First-principles data

compound; case; functional; remark; binding energy to the surface (negative if bound) [eV]
TaCl5* on m-HfO2(001) fluorinated with 7.6 bridging F per nm²; associative (non-dissociative) adsorption at 0.95 nm⁻²; r²SCAN+rVV10; "not checked against measurements; one of several forms of this termination; the surface is metastable, as it has a lower form"; -1.86
OsO4 on hydroxylated α-cristobalite SiO2(101) with 4.9 Q3 silanols per nm²; associative (non-dissociative) adsorption at 0.61 nm⁻²; ωB97M-V//r²SCAN+rVV10; the same calculation in r2SCAN+rVV10 missed its lab check; -0.42
NMe3 adsorbed on Si(100)-(2×1), with one Cl on each dimer atom; associative (non-dissociative) adsorption at 0.85 nm⁻²; ωB97M-V//r²SCAN+rVV10; not checked against measurements; -0.29
Si(OEt)4 adsorbed on fluorinated α-Al2O3(0001), with 15.3 bridging F per nm²; associative (non-dissociative) adsorption at 0.73 nm⁻²; rev-vdW-DF2//r²SCAN+rVV10; not checked against measurements; -0.58